Computed values

1. glassy Al2SiO5, one H2O molecule, at one cell's bottleneck, in a ring of 4 Al, 2 Si and 6 O atoms, centred 1.58 Å from the nearest atom of the undisturbed glass, closest contact H to O 1.35 Å: transition-state theory on r2SCAN+rVV10 (remark: not checked against measurements; a learned potential made the glass; may hold only below about 10^-7 Pa; for the intact gas, which may also react with the glass; a lower path may be missing; uncertain by an order of magnitude or more; a real film may be far more permeable) log10 of that cell's dilute-gas permeability in mol/(m s Pa) at 25 °C -42.2
2. MoF6_ad on the Si termination of tetragonal MoSi2(112) already bearing F adatoms at an areal density of 9.7 nm⁻², 1.24 nm² cell: rev-vdW-DF2 (remark: the surface itself rearranges; the layer rearranges into a higher form than its reference, and a lower one may exist; an adsorbed state may be short-lived; may include a further rebuilding of the surface) q_Bader(ads) -1.19 e, ΔΦ (after minus before adsorption) 0.22 eV, maximum harmonic vibrational wavenumber of the adsorbate 708 cm⁻¹